DFT results

PET-MAD-S 1.6 (machine-learned potential) predicts that TlY2CsTe4 (space group P-6m2) has an E_f of -1.49 eV atom⁻¹.
DFT-HSE06 predicts that KTlI2 (space group R-3m) (at 4 GPa) has an electron effective mass of 0.36 m0.
r2SCAN+SOC predicts that AlAgSr (space group P-62m) has an E_f of -0.25 eV atom⁻¹.
DFT-HSE06 predicts that Al3Ru4Mo (space group P4/mmm) has a lowest zone-center optical phonon frequency (negative if imaginary) of 165.3 cm^-1.
vdW-DF2 predicts that elemental fluorine (F) (space group R-3m) (under 8 GPa) (remark: doubtful) has a harmonic average of the effective mass of holes over crystal directions of 2.135 m0.
DFT-HSE06 gives PbCdF4 (space group P4/mmm) (at 10 GPa) a calculated energy band gap of 4.54 eV.
DFT-HSE06 predicts that Al3GaIn3P7 (space group R3m) has a calculated direct band gap of 2.032 eV.
r2SCAN+D3(BJ) predicts that copper metagermanate (CuGeO3) (space group R3c) (remark: doubtful: it includes the strain energy of another functional's geometry) has an E_f of -1.30 eV atom⁻¹.
DFT-HSE06 gives BaHfSn2O6 (space group P4mm) (remark: doubtful: it includes the strain energy of another functional's geometry) an E_f of -2.41 eV atom⁻¹.
DFT-PBEsol gives Ti5Co6Ta (space group Cmmm) an atomic volume of 12.9 A^3/atom.
DD-r2SCANH gives Tl2NaKCl8 (space group I-4) (uniaxial ε_[100] = -3%, ε_⊥ = 0) a calculated direct band gap of 4.742 eV.
DFT-r2SCAN gives CaPdCu (space group Imma) a N(E) within ~0.2 eV of E_F of 0.281 states/eV per atom.